Computed values

Calculations on BiAgSrS3 (space group P2_1/m, monoclinic) with r2SCAN+rVV10 yield a number of electrons in occupied 4d states per Ag atom of 9.8, a centroid of the occupied Ag 4d PDOS (E_VBM = 0) of -3.74 eV, a number of electrons in occupied 6s states per Bi atom of 2.0, a centroid of the occupied Bi 6s PDOS (E_VBM = 0) of -10.27 eV, a number of electrons in occupied 6p states per Bi atom of 2.2 and a number of electrons in occupied 3p states per S atom of 5.0.
Calculations on PuBr3-type NpBr3 with r2SCAN+rVV10 yield a number of electrons in occupied 6d states per Np atom of 1.8, a number of electrons in occupied 5f states per Np atom of 4.2, a centroid of the occupied Np 5f PDOS (E_VBM = 0) of -0.34 eV, a number of electrons in occupied 4p states per Br atom of 5.3 and a centroid of the occupied Br 4p PDOS (E_VBM = 0) of -3.11 eV.
With r2SCAN, we obtain for Au2RhTa (space group Pmma, orthorhombic) a number of electrons in occupied 5d states per Ta atom of 3.8, an occupied Ta 5d band centre relative to E_F of -3.21 eV, a number of electrons in occupied 4d states per Rh atom of 8.2, an occupied Rh 4d band centre relative to E_F of -3.17 eV, a number of electrons in occupied 5d states per Au atom of 9.7 and an occupied Au 5d band centre relative to E_F of -4.82 eV.
Calculations on Ti8NiCu3S16 (space group R3m, rhombohedral) with r2SCAN yield a number of electrons in occupied 3d states per Cu atom of 9.6, an occupied Cu 3d band centre relative to E_F of -2.67 eV, a number of electrons in occupied 3d states per Ni atom of 8.8, an occupied Ni 3d band centre relative to E_F of -1.53 eV, a number of electrons in occupied 3d states per Ti atom of 2.7 and an occupied Ti 3d band centre relative to E_F of -3.33 eV.
Calculations on Fe5VTa2B2 (space group P4/mbm, tetragonal) with r2SCAN yield a number of electrons in occupied 2p states per B atom of 2.7 and an occupied B 2p band centre relative to E_F of -4.45 eV.
With r2SCAN+U, we obtain for NiMg30BiO32 (space group Pmmm, orthorhombic) a number of electrons in occupied 2p states per O atom of 5.5 and a centroid of the occupied O 2p PDOS (E_VBM = 0) of -6.14 eV.
Calculations on In3Pd2Ca2 (space group C2/m, monoclinic) with r2SCAN yield a number of electrons in occupied 4d states per Pd atom of 9.4, an occupied Pd 4d band centre relative to E_F of -3.22 eV, a number of electrons in occupied 5s states per In atom of 1.2, an occupied In 5s band centre relative to E_F of -5.77 eV, a number of electrons in occupied 5p states per In atom of 2.4 and an occupied In 5p band centre relative to E_F of -2.65 eV.
Calculations on TaAg3S4 (space group Pmn2_1, orthorhombic) with r2SCAN yield a number of electrons in occupied 4d states per Ag atom of 9.8, a centroid of the occupied Ag 4d PDOS (E_VBM = 0) of -3.21 eV, a number of electrons in occupied 5d states per Ta atom of 3.6, a number of electrons in occupied 3p states per S atom of 4.7 and a centroid of the occupied S 3p PDOS (E_VBM = 0) of -3.15 eV.
With r2SCAN+rVV10, we obtain for Y2TeS (space group R3m) a number of electrons in occupied 4d states per Y atom of 2.2, a number of electrons in occupied 5s states per Te atom of 1.6, an occupied Te 5s band centre relative to E_F of -12.59 eV, a number of electrons in occupied 5p states per Te atom of 4.5, an occupied Te 5p band centre relative to E_F of -4.16 eV and a number of electrons in occupied 3p states per S atom of 4.6.
With r2SCAN+rVV10, we obtain for ZrPb3Tl2Se6 (space group C2/m, monoclinic) a number of electrons in occupied 4d states per Zr atom of 2.6, a number of electrons in occupied 4p states per Se atom of 4.6 and a centroid of the occupied Se 4p PDOS (E_VBM = 0) of -2.68 eV.
Calculations on Ga2NiCo2 (space group Cmcm, orthorhombic) with r2SCAN yield a number of electrons in occupied 4p states per Ga atom of 2.5 and an occupied Ga 4p band centre relative to E_F of -4.56 eV.
Calculations on ordered Hf0.5Zr0.5Pd2Zn (space group P4/mmm, tetragonal) with r2SCAN yield a number of electrons in occupied 3d states per Zn atom of 10 and an occupied Zn 3d band centre relative to E_F of -7.30 eV.